compound; symmetry; system; functional; remark; electron affinity χ [eV]
Sb6STe8; -; isolated sheet; LDA; doubtful; 4.73
Pb5SnS6; C2/m, no. 12; (010) slab, 18.7 Å film; HSE; -; 3.78
rutile MgF2; -; (100) slab, 13.9 Å film; GGA-PBEsol; -; 3.03
WMo2Se4Te2; -; isolated sheet; HSE12; doubtful; 3.82
AcScTeO6; P312, no. 149; (11-20) slab, 8.0 Å film; EV93; -; 3.49
BaIn2Te4; P4/nbm, no. 125; (101) slab, 8.1 Å film; GGA-PBEsol; -; 4.14
La2PbI2; P-3m1, no. 164; isolated sheet, 3 layers; r2SCAN+rVV10; -; 4.10
ScCuOS; P4/nmm, no. 129; (101) slab, 6.6 Å film; HISS; -; 2.72
Hf3S3Se2Te; -; isolated sheet; HSEsol; doubtful; 4.82
SnTaO3; C2, no. 5; (100) slab, 5.2 Å film; r²SCAN; -; 4.31
Ag2Zn2TeO6; C2/m; (010) surface, 13.8 Å film; LDA; -; 4.65
ordered Ga1.5Al0.5Se0.5Te2.5; Cm, no. 8; (010) slab, 8.3 Å film; r²SCAN; -; 3.94